Computed values

Li2CaI4 (space group C2/m) was studied in LC-ωPBE, where its volume per atom equals 36.4 A^3/atom.
Within PBEsol, Ge₂S₃SnTe (space group No. 8) is found to have a volume per atom of 23.8 A^3/atom.
SeTe₂ (space group No. 160) (at 0.5 GPa) was studied in r2SCAN+D3(BJ), where its volume per atom equals 30.3 A^3/atom.
Cd₅HgSe₄Te₂ (space group No. 156) was studied in LDA, where its volume per atom equals 29.6 A^3/atom.